{"compound": "ScTaO4", "space_group": "Pnc2", "method": "GGA-PBEsol", "median photon energy of the optical transitions [eV]": 7.066}